First-principles data

Q: What does DFT-r2SCAN give for MnPdCuGa (F-43m)?
A: The reflectivity (450 nm) is 30 %, the reflectivity (550 nm) is 49 %, the reflectivity (633 nm) is 67 % and the reflectivity (650 nm) is 69 %.

Q: What does r²SCAN+rVV10 give for C20H36Sn2 (P-1)?
A: The energy spacing of the two uppermost valence bands is 1.01 eV.

Task: estimate the DFT-r2SCAN result for Cl4 Gd1 La3 O4 (Pmm2, #25).
Answer: electron DOS mass mde 2.6 mₑ, electron effective density of states (Nc) at 300 K 1e+20 cm⁻³, energy distance to the next-lowest conduction band with the same spin orientation 0.03 eV, hole effective mass mh* 2.5 mₑ, effective hole mass for density of states calculations 4.4 mₑ and 300 K effective density of valence-band states NV 2.3e+20 cm⁻³

Task: estimate the r²SCAN+U result for Mg14AlCrO16 (Pmmm).
Answer: formation energy from the elements -2.89 eV atom⁻¹